## Mg2SbN3 in Cmc21, on the lattice of Mg2AsN3
DD-RSH-CAM results
calculated Eg (direct): 3.878 eV

## Al2PAs in P3m1
PBEsol on HSE06 bands with spin–orbit coupling results
spherically averaged electron mobility μn (300 K): 224.2 cm² V⁻¹ s⁻¹
in-plane (basal) electron mobility at 300 K: 279.2 cm² V⁻¹ s⁻¹
c-axis electron mobility μn (300 K): 114.0 cm² V⁻¹ s⁻¹
μn (∥ stress, 300 K): 114.0 cm² V⁻¹ s⁻¹
average electron mobility perpendicular to the stress at 300 K: 279.2 cm² V⁻¹ s⁻¹
isotropically averaged hole mobility (T = 300 K): 249.2 cm² V⁻¹ s⁻¹

## InGa3Al2N6 in Pmm2
r2SCAN+D4+SOC results
calculated Eg (direct): 1.888 eV

## Sn2Pt2S7Te in Cm, +1.8% shear strain between [001] and [010]
PET-MAD-S 1.6 (machine-learned potential) results
elastic strain energy: 0.500 meV/atom
τ: 0.375 GPa

## V3Cu in Cmmm, at 20 GPa
LDA results
DOS within ~0.2 eV of EF: 0.796 states/eV per atom
average vF: 3.690 10⁵ m/s

## Sc3TiIr4 in P4/mmm
PBEsol results
DOS within ~0.2 eV of EF: 0.443 states/eV per atom
Hill shear modulus: 74.66 GPa
modulus of elasticity (Hill average): 197.9 GPa
C11: 303.3 GPa
C12: 107.5 GPa
C13: 159.5 GPa

## K2Ba2AsP in P-4m2
r2SCAN results
unit-cell edge length a: 5.459 Å
lattice parameter c: 7.724 Å
density: 3.309 g/cm³
mean nearest-neighbour distance: 3.330 Å

## MgLa4Zn in P4/mmm
AM05 results
DOS within ~0.2 eV of EF: 1.295 states/eV per atom

## MoRu3Al2 in P4/mmm
r2SCAN results
remark: without LO-TO splitting
highest optical phonon frequency at Γ: 353 cm-1

## MoRuIrO6 in P3m1, +0.5% biaxial strain in the (0001) plane
mBEEF results
DOS within ~0.2 eV of EF: 0.243 states/eV per atom
DOS spin polarization near EF: 7.21 %
highest spin moment of any atom: 1.791 Bohr magnetons
elastic strain energy: 0.654 meV/atom
avg. in-plane stress (+ = tension): 2.680 GPa

## InS in P-6m2, on the lattice of InSe
r2SCANh results
calculated Eg (direct): 1.381 eV
expt.: unstrained InS (β, orthorhombic): smallest direct gap = 2.58 eV

## CuHg2GaSe4 in I-4, +2.25% shear strain between [110] and [001]
SevenNet-0 (machine-learned potential) results
remark: without LO-TO splitting
highest optical phonon frequency at Γ: 216 cm-1